4H-SiC, Ti-Be pair (Ti_Si–Be_Si)
functional: r2SCAN
binding energy (positive if they attract) (Be_Si(0) + Ti_Si(0) → Be_Si–Ti_Si(0)): 0.20 eV
binding energy (positive if they attract) (Be_Si(-1) + Ti_Si(0) → Be_Si–Ti_Si(-1)): 0.14 eV
binding energy (positive if they attract) (Be_Si(-2) + Ti_Si(0) → Be_Si–Ti_Si(-2)): 0.21 eV

Y₂ZnSe₄ spinel, (110)-oriented surface, top layer half a plane of YSe₂, then YZnSe₂
functional: r2SCAN+rVV10
surface energy: 0.93 J/m²